Computed values

formula & space group & observed & method & remark & result \\
\hline
Pb3SSeTe & P3m1 & - & PBEsol & - & C$_{33}$ 73.52 GPa; C$_{44}$ 47.36 GPa; Voigt-Reuss-Hill Poisson ratio ν$_{VRH}$ 0.262; longitudinal sound velocity v$_l$ (polycrystalline) 3.338 km/s; polycrystalline transverse sound velocity 1.895 km/s; elastic-constant Debye temperature T$_D$ 204.1 K \\
lonsdaleite (C) & P63/mmc & C (diamond, Fd-3m): Poisson's ratio = 0.07 (CVD), Vickers hardness = 10000 kgf/mm² (CVD diamond), longitudinal speed of sound = 18.21 km/s (derived from measured elastic constants), transverse speed of sound = 12.8 km/s & r2SCAN & - & C$_{33}$ 1352 GPa; C$_{44}$ 487.9 GPa; Voigt-Reuss-Hill Poisson ratio ν$_{VRH}$ 0.064; empirically estimated Vickers hardness 83.87 GPa; longitudinal sound velocity v$_l$ (polycrystalline) 18.38 km/s; polycrystalline transverse sound velocity 12.55 km/s \\
WZrS$_4$ & No. 187 & - & GFN1-xTB (tight binding) & doubtful: it relaxed to a cell whose proportions differ from the given one's by over 8% & C$_{33}$ 78.62 GPa; C$_{44}$ 9.01 GPa \\
ScAlN$_2$ & No. 123 & - & PBEsol & - & C$_{33}$ 404.8 GPa; C$_{44}$ 202.3 GPa \\
stishovite (SiO$_2$) & - & C33 = 776 GPa (stishovite (rutile structure), 298 K), C44 = 252 GPa (stishovite (rutile structure), 298 K), Poisson's ratio = 0.217 (stishovite), longitudinal speed of sound = 11.92 km/s (stishovite, 300 K), transverse speed of sound = 7.12 km/s (stishovite, polycrystal, 298 K, ultrasonic interferometry), Debye temperature = 1217 K (stishovite, 298 K, from elastic constants, from room-temperature elastic moduli) & LDA & - & C$_{33}$ 742.1 GPa; C$_{44}$ 252.0 GPa; Voigt-Reuss-Hill Poisson ratio ν$_{VRH}$ 0.215; longitudinal sound velocity v$_l$ (polycrystalline) 11.86 km/s; polycrystalline transverse sound velocity 7.144 km/s; elastic-constant Debye temperature T$_D$ 1190 K \\
Ca$_3$MgO$_4$ & No. 123 & - & r2SCAN & - & C$_{33}$ 242.1 GPa; C$_{44}$ 86.38 GPa; Voigt-Reuss-Hill Poisson ratio ν$_{VRH}$ 0.213; longitudinal sound velocity v$_l$ (polycrystalline) 8.392 km/s; polycrystalline transverse sound velocity 5.067 km/s; elastic-constant Debye temperature T$_D$ 712.5 K \\
anatase TiO$_2$ & - & TiO2 (phase not stated): transverse speed of sound = 5.13 km/s (298 K), Debye temperature = 778 K (calorimetric); TiO2 (rutile, P42/mnm): Poisson's ratio = 0.27 (ceramic, fully dense), longitudinal speed of sound = 9.2 km/s (single crystal, 298 K, Hill average from single-crystal constants, Brillouin scattering) & PBEsol & - & C$_{33}$ 192.1 GPa; C$_{44}$ 45.76 GPa; Voigt-Reuss-Hill Poisson ratio ν$_{VRH}$ 0.363; longitudinal sound velocity v$_l$ (polycrystalline) 8.277 km/s; polycrystalline transverse sound velocity 3.837 km/s; elastic-constant Debye temperature T$_D$ 572.6 K \\
wurtzite CdSe & P63mc & C33 = 83.6 GPa (hexagonal, single crystal, constant electric field), C44 = 13.17 GPa (single crystal, 298 K), Poisson's ratio = 0.37, longitudinal speed of sound = 3.63 km/s, transverse speed of sound = 1.59 km/s, Debye temperature = 180 K & LDA & - & C$_{33}$ 92.15 GPa; C$_{44}$ 12.87 GPa; Voigt-Reuss-Hill Poisson ratio ν$_{VRH}$ 0.387; longitudinal sound velocity v$_l$ (polycrystalline) 3.727 km/s; polycrystalline transverse sound velocity 1.598 km/s; elastic-constant Debye temperature T$_D$ 178.2 K \\